According to r²SCAN, CaHgCl2 [#166] has a calculated energy band gap of 3.4 eV.